Calculated properties

bixbyite In2O3 (Ia-3, no. 206), N_O–V_In complex, 6-coordinate In site, mean In–O bond length 2.19 Å, spin-only moments 1 μB (charge +1) and 2 μB (charge 0), charge +1 in a higher-lying local minimum
functional: HSE06 hybrid DFT
remark: one charge is never the lowest (negative U); such energies were too low in their lab check
vertical photoionization energy (electron release from charge 0): 2.14 eV

rutile TiO2 (P42/mnm), Cu on Ti's site, net spin 4 μB at charge +1 and 3 μB at charge 0
functional: DD-r²SCAN
remark: the same atoms are lower as another defect; depends on the cell's size; the host also self-traps holes; such values missed their lab check
vertical photoionization energy (hole release from charge +1): 1.66 eV

beta-Ga2O3, N_O–V_Ga complex, mean bond lengths 1.84 Å to the 4 O neighbours of the Ga site and 1.87 Å to the 3 Ga neighbours of the O site, net magnetization 1 μB at charge +1 and 2 μB at charge 0, metastable configuration of charge +1
functional: DD-r²SCAN
remark: it has rearranged away from the named sites; the same atoms are lower as another defect; one charge is never the lowest (negative U); such values missed their lab check
vertical photoionization energy (electron release from charge 0): 4.70 eV

monoclinic ZrO2 (P21/c, no. 14), C_O center, O site in a shell of 3 Zr, mean radius 2.09 Å, charge states +6 and +5 with net moments of 0 μB and 1 μB respectively
functional: r2SCAN meta-GGA
remark: it has rearranged away from the named sites; one charge is never the lowest (negative U); an unsure charge correction; such energies were too low in their lab check
vertical photoionization energy (electron release from charge +5): 3.96 eV

ordered Hf0.5Zr0.5O2 (Pc, no. 7), Sc_Hf–V_O complex, O site, CN = 2 Hf + 1 Zr, ⟨d⟩ = 2.11 Å, M = 1 μB (q = -2) and 0 μB (q = -3), metastable geometry for q = -2
functional: DD-r²SCAN
remark: the pair isn't bound at some charges; such values missed their lab check
vertical photoionization energy (electron release from charge -3): 1.66 eV